SiO2 on (001) silicon, O atom (bonded to 2 Si at 1.64 to 1.66 Å with an angle of 144°; 3.7 Å from the defect's centre; 0.4 Å into the Si from the interface) at a Si dangling bond (backed by three Si, a model of the Pb1 centre) with added S (charge +1; at the interface) in a stack by HSE06 ΔSCF (remark: atoms' shifts narrowly missed their lab check; one small model of the interface) => O 1s CLS vs. the same atom with the defect absent 0.47 eV
Ga dangling bond backed by two As atoms and one O atom near the Al2O3 interface with the cation-terminated (001) face of In0.5Ga0.5As, 0.5 Å into the In0.5Ga0.5As from interface 1, the upper cation-terminated (001) face of In0.5Ga0.5As against Al2O3, total charge 0, reaction: among the atoms of Ga-H + HCl, a step that breaks Cl-H and forms In-Cl, Al-O and H-H by RPBE (remark: one path at one site in one model; a more direct path may be much lower; the H2 is bound to the site; no saddle lies above both ends; not checked against measurements) => transition state (TS) energy with the non-interacting neutral passivated defect and HCl gas molecule as the reference 0.79 eV
Aurivillius-phase Bi2O9SrTa2 in Cmc21, Ir_Ta by HSE => zero-phonon line (ZPL) for hole capture at q = -1 1.99 eV, dFC (hole capture, initial charge state -1) 0.89 eV, mean phonon energy ħω for hole capture at q = -1 71 meV, crossing-point barrier for nonradiative multiphonon hole capture by the center in charge state -1 0.34 eV, peak emission energy Eem for hole capture at charge -1 (if radiative) 1.09 eV, emission bandwidth at 300 K for hole capture by a center of charge -1 0.63 eV
W in Im-3m, (9 0 1) facet, miscut from (100), without reconstruction by GGA-PBEsol (remark: not checked against measurements) => surface energy γ 4.3 J/m2 [expt.: W (Im-3m): mean surface energy 2.9 J/m² (crystal-vapor)]